Within r²SCAN, AgCuZnAlSe$_{4}$ in No. 82 is found to have a shear modulus of 18 GPa and a Young's modulus of 50 GPa. The (010) face of ZrNiAl$_{2}$ in No. 63 (NSP calculation) was studied in r2SCAN+rVV10, where its work function equals 3.6 eV. Within r2SCAN+rVV10, the (001) face of Mg$_{2}$CdCl$_{6}$ in No. 12 is found to have a surface energy of 0.1 J/m2. Within HSE, RbAgCuTaTe$_{4}$ in No. 40 is found to have a computed least direct gap of 1.80 eV and a computed band gap with spin-orbit coupling of 1.75 eV.